DFT results

At the r2SCAN+rVV10 level, a gain peak (mostly the free O-H stretch of hydrogen-bonded OH2 bonded to La) in the infrared difference spectrum (after less before, reacting groups only, field normal to the surface, 20 cm-1 line width) of the step La-O-H* + Hf(NMe2)4 → La-O-Hf(NMe2)3* + HNMe2 (earlier: LaCp3 binds at O-H and loses Cp as CpH, then H2O replaces the grafted group's Cp with OH, releasing CpH (twice)) on Q³ α-cristobalite SiO2(101) surface (4.9 SiOH nm⁻²) (1.6 nm² cell) (remark: such values missed their lab check in r2SCAN+rVV10; other bonds also changed, which the equation doesn't show; the product may have lower forms) shows an ω_harm of 3841 1/cm.